Simulation summary

HSE06-D3//r2SCAN+rVV10 gives B2H6 adsorbed on hydroxylated monoclinic ZrO2(-111), with 4.5 bridging OH per nm² (coverage 0.75 per nm², intact) (remark: not checked against measurements; at best metastable, as a reacted form is lower in r2SCAN+rVV10) an E_ads (negative for stable adsorption) of -0.60 eV. RPBE + transition-state theory with r2SCAN vibrations predicts that palladium monosilicide [Pnma, no. 62] (Si-rich by 0.2 at.%) (remark: the same calculation in r2SCAN missed its lab check on diffusion in compounds; a lower path may exist) has a local Arrhenius slope at 300 °C, as an activation energy, of the net-transport (not tracer) diffusivity of Si in the b direction of 1.12 eV, a log₁₀(Db / cm² s⁻¹) for net Si transport at 100 °C (non-tracer) of -22.5, a log₁₀(Db / cm² s⁻¹) for net Si transport at 300 °C (non-tracer) of -17.3 and a log₁₀(Db / cm² s⁻¹) for net Si transport at 400 °C (non-tracer) of -15.7. r2SCAN ΔSCF on r2SCAN+rVV10 geometries predicts that a C atom (in C5H4; bonded to H and 2 C, and to Mo of the surface; one of 2 alike) of the adsorbed product of the step C5H5* → C5H4* + H* (earlier: Cp is adsorbed alone) on pristine Mo(110) (adsorbate coverage of 0.89 per nm²) (remark: its lab check passed, but had no case like this; the product may have lower forms) has a C 1s binding energy (referenced to the Fermi level, calibrated to one measured line) of 284.64 eV. rev-vdW-DF2 predicts that the reaction Ta(HBr)(NH)* → Ta(NH)* + HBr* on N-terminated ε-TaN(10-11) (remark: this method puts whole depositions too far uphill) has a ΔE_rxn (species adsorbed separately) of -0.22 eV.